DFT results

1. ordered CuBr0.75Cl0.25 (space group P-43m): GFN1-xTB (tight binding) polycrystalline P-wave velocity 3.834 km/s, transverse elastic wave velocity in the polycrystal 1.585 km/s, Debye temperature ΘD from the average sound velocity 186.4 K
2. MoRu3 (space group Pm-3m): CHGNet 0.3.0 (machine-learned potential) VRH shear modulus G 34.91 GPa, E_Hill 100.4 GPa, c11 285.8 GPa, c12 260.3 GPa, c13 259.4 GPa, c33 284.4 GPa
3. fluorite-type PtSn2 (space group Fm-3m): DFT (r2SCAN) D(E) averaged from about 0.2 eV below to about 0.2 eV above EF 0.305 states/eV per atom, average electron speed at the Fermi level 9.589 10⁵ m/s
4. AuPt (space group P4/mmm): DFT (PBEsol) D(E) averaged from about 0.2 eV below to about 0.2 eV above EF 0.813 states/eV per atom, average electron speed at the Fermi level 5.117 10⁵ m/s, VRH shear modulus G 38.64 GPa, E_Hill 109.7 GPa, c11 316.6 GPa, c12 171.4 GPa